PtSr$_{3}$As$_{2}$ (R$\bar{3}$c, no. 167) by hybrid DFT (HSE06) → volume 30.4 Å³/atom
Mo$_{2}$Zr$_{2}$Hf$_{4}$ON (I4/mmm, no. 139) by DFT (r2SCAN) → volume 16.8 Å³/atom
Sn$_{3}$Ni (P6$_{3}$/m, no. 176) by DFT (r2SCAN) → volume 21.8 Å³/atom
Hg3BeS4 (I-42m) by DFT (r2SCAN) → volume 22.4 Å³/atom
Al$_{5}$Mn$_{4}$Si$_{3}$ (P4mm, no. 99) by r2SCAN+rVV10 → volume 12.3 Å³/atom
Ta$_{4}$Cu$_{2}$O$_{11}$ (C2/c, no. 15) by DFT (r2SCAN) → volume 12.3 Å³/atom
GaHf$_{2}$C (P6$_{3}$/mmc, no. 194) by DFT (r2SCAN) → volume 16.2 Å³/atom
InCdAc (P6$_{3}$mc, no. 186) by r2SCAN+rVV10 → volume 30.0 Å³/atom